DFT results

compound  case  method  remark  FS segregation energy with the solute staying at the site exposed by cleavage, substitutional site in bulk Ru as zero (negative = bound) [eV]
silver impurity at the (10-12)[1-210] symmetric tilt boundary in hexagonal close-packed ruthenium  1 solute atom per 0.69 nm²  r²SCAN  not checked against measurements  -1.04